Simulation summary

LDA gives FeBN2 in P-6m2 (remark: doubtful: it relaxed to a cell whose proportions differ from the given one's by over 8%) an enthalpy of formation of -0.38 eV/atom.
PBEsol gives Na2GeSnO4 in P-6m2 (remark: doubtful: it includes the strain energy of another functional's geometry) an enthalpy of formation of -1.33 eV/atom.